Computed values

## LuTaO4 (Cmc2_1)
DFT (PBEsol) results
hole mass (harmonic mean over directions): 1.846 m_e
shear modulus (Hill average): 66.12 GPa
Young's modulus (Hill average): 164.5 GPa
Poisson's ratio (Hill average): 0.244
longitudinal speed of sound in a polycrystal: 4.673 km/s

## Na3LiSn2O6 (P1)
r2SCAN meta-GGA results
remark: doubtful
hole mass (harmonic mean over directions): 2.779 m_e

## CuHg2AlS4 (I-42m)
HLE17 results
hole mass (harmonic mean over directions): 3.909 m_e

## RbSnInBr6 (P312)
r2SCAN meta-GGA results
remark: doubtful
hole mass (harmonic mean over directions): 6.074 m_e

## LaLuCu2O2Te2 (P4mm)
DFT (PBEsol) results
hole mass (harmonic mean over directions): 0.345 m_e
shear modulus (Hill average): 22.25 GPa
Young's modulus (Hill average): 61.12 GPa
elastic constant C11: 161.6 GPa
elastic constant C12: 48.11 GPa

## Na2PtIBr5 (P1)
r2SCAN+D3(BJ) results
remark: doubtful
hole mass (harmonic mean over directions): 3.567 m_e

## CsTlGeCl5Br (Imm2)
rev-vdW-DF2 results
remark: doubtful
hole mass (harmonic mean over directions): 1.242 m_e

## PbVAsO6 (P312)
r2SCAN meta-GGA results
hole mass (harmonic mean over directions): 0.604 m_e